Simulation summary

InAl6Sb7 [R3]; SCAN+rVV10 (remark: doubtful: it includes the strain energy of another functional's geometry); energy of formation -0.18 eV/atom
PbZnTe2 [P4/mmm]; DFT-PBEsol; volume 26.4 Å³/atom
CBrN [I4mm], under 2 GPa; HSE06+BSE; binding energy of the lowest direct exciton 1.988 eV; energy of the lowest bright exciton 4.326 eV; reflectance at 589 nm 8.857 %; refractive index at 589 nm 1.847
GeGaBiSe [P3m1]; PET-OMat-S+D3(BJ) (machine-learned potential); bulk modulus 32 GPa